Computed values

Crystal & Symmetry & Case & observed & Functional & Remark & Bulk modulus [GPa] \\
\hline
PbCd2P2 & P-4m2 & - & - & DFT (PBE) & - & 55 \\
GaSc3N4 & P-43m & on the lattice of GaY3N4 & - & PET-OMAD-S (machine-learned potential) & - & 67 \\
InBAsSb & Pmm2 & - & - & MACE-MPA-0 (machine-learned potential) & doubtful: the cell is unstable against strain in DFT & 56 \\
CuY2TlS4 & Cmcm & - & - & PET-MAD-S 1.6 (machine-learned potential) & - & 57 \\
galena (lead sulfide) & - & - & bulk modulus 59.33 GPa (rock salt, single crystal, from stiffness constants) & SCAN & - & 59 \\
TiTaSi2 & Pmmm & - & - & DFT (PBE) & - & 154 \\
hexagonal diamond silicon & - & - & Si (diamond, Fd-3m): bulk modulus 99 GPa & GFN1-xTB (tight binding) & - & 83 \\
Al2CuIr & P4/mmm & - & - & PET-OMat-S (machine-learned potential) & - & 159 \\
Zn2CuO3 & Cm & - & - & MACE-MPA-0 (machine-learned potential) & - & 123 \\
In5Al3P4As4 & Cm & - & - & DFT (PBEsol) & - & 67 \\
Al4NP2As & R3m & - & - & DFT (PBE) & - & 86 \\
InGaAl3Sb5 & Imm2 & - & - & PET-MAD-S 1.6 (machine-learned potential) & - & 49 \\
ScNO4 & I41/amd & - & - & DFT-LDA & - & 157 \\
lithium hexafluorostannate (Li2SnF6) & P-31m & - & - & SevenNet-0 (machine-learned potential) & - & 56 \\
NiCoFe4 & Amm2 & - & - & MEAM (force field) & - & 190 \\
BiMnMg & F-43m & - & - & PET-OMat-S (machine-learned potential) & - & 41 \\